Calculated properties

Cu(100) with a c(2×2) Cl overlayer at half-monolayer coverage in fourfold hollows, reaction Ru(tmm)(CO)3 → C7H5O3Ru* + H* (by C-H scission, on the surface's metal atoms; Ru(tmm)(CO)3 = tricarbonyl(trimethylenemethane)ruthenium), 1.01 nm² surface unit cell
functional: RPBE//r²SCAN+rVV10
remark: r2SCAN+rVV10 missed its lab check on barriers; a higher saddle may lie on the way
activation energy Ea referenced to the adsorbed state: 2.93 eV
energy of the transition state with respect to the separated reactants: 3.22 eV